* Li4Ba6Sr6Ag2Sc6Hf3O24Te6 (Immm): r2SCAN net magnetization 0.00 μB per atom